First-principles data

DFT (PBEsol) run on monoclinic ordered HfSe1.5Te0.5 in Pm, atomically thin sheet, 1 layer thick (remark: doubtful) finished: vacuum work function = 4.9 eV